Simulation summary

m-HfO2, Ti_i center, total magnetic moment 0 μB for q = 0 and 1 μB for q = -1 by HSE06 (remark: the spin is unsure; a lower electronic state was found; from an extrapolated curve; such values missed their lab check) => reorganization energy in charge state -1, from the optimized geometry of charge state 0 1.10 eV, S (q = -1, from the q = 0 geometry) 41